Compound	Space group	Case	Method	Remark	Result
orthorhombic TaIrSi	Pnma	Ga substitutional on Si, 12.5% Ga	SCAN	-	mean density of states in a window of roughly ±0.4 eV centred on E_F 0.315 states/eV per atom
triclinic ordered Hf0.5Zr0.5N	P-1	W substitutional on Zr, 1 in 8	DFT (r2SCAN)	-	mean density of states in a window of roughly ±0.4 eV centred on E_F 0.291 states/eV per atom
orthorhombic ordered NbAs0.5P0.5	Imm2	-	DFT (LDA)	doubtful: the average over energy may be far from the value at the Fermi level itself, and can even change the other way	mean density of states in a window of roughly ±0.4 eV centred on E_F 0.302 states/eV per atom
rhombohedral germanium triphosphide (GeP3)	R-3m	-	DFT-PBE	-	mean density of states in a window of roughly ±0.4 eV centred on E_F 0.209 states/eV per atom
C49 TiSi2	Cmcm	Sb substituting for Si (12-fold site), 5% Sb	LAK	-	mean density of states in a window of roughly ±0.4 eV centred on E_F 0.313 states/eV per atom
MnCoBi2Sb2	Pm	-	DFT-PBEsol	-	mean density of states in a window of roughly ±0.4 eV centred on E_F 0.590 states/eV per atom; DOS spin polarization near E_F -18.72 %; maximum atom-resolved spin moment 3.269 μ_B
orthorhombic LaB2	Fmmm	-	optB86b-vdW	-	mean density of states in a window of roughly ±0.4 eV centred on E_F 0.613 states/eV per atom
tetragonal ordered Ta0.5Nb0.5Al3	P4/mmm	neutral Nb antisite on the Ta site, 32-atom cell	DFT-PBE	-	mean density of states in a window of roughly ±0.4 eV centred on E_F 0.166 states/eV per atom
ZrTi2N3	P-3m1	-	DFT (LDA)	-	mean density of states in a window of roughly ±0.4 eV centred on E_F 0.369 states/eV per atom
trigonal Ru2Co3AgAl6	P-3m1	Cd substitutional on Al (next to 3 Ag, 6 Al, 4 Co and 1 Ru), 16.7% Cd	SCAN	doubtful	mean density of states in a window of roughly ±0.4 eV centred on E_F 0.325 states/eV per atom; DOS spin polarization near E_F -0.80 %; cell spin magnetic moment 1.764 μ_B; maximum atom-resolved spin moment 1.528 μ_B
BaMg2Tl	Fm-3m	Zn substituting for Tl, 1 in 8	DFT-PBE	-	mean density of states in a window of roughly ±0.4 eV centred on E_F 0.412 states/eV per atom
rhombohedral InBP2	R3m	Ge substitutional on P (4-fold site), 1 in 14	DFT-PBE	-	mean density of states in a window of roughly ±0.4 eV centred on E_F 0.202 states/eV per atom